{"formula": "Na12Au2CuAgO8", "sg": "Amm2", "xc": "HSEsol", "remark": "doubtful: it includes the strain energy of another functional's geometry", "enthalpy of mixing ΔH_mix from the Cmmm end members Na6AuCuO4 and Na6AuAgO4 [meV atom⁻¹]": 1.080}